{"compound": "ordered Zn0.4Hg0.6S0.4Te0.6", "space_group": "Cm, no. 8", "method": "DFT (r2SCAN)", "remark": "doubtful: the k-mesh, or the interpolation on it, may be too coarse", "a-axis lattice constant [Å]": 7.457, "unit-cell parameter b [Å]": 4.336}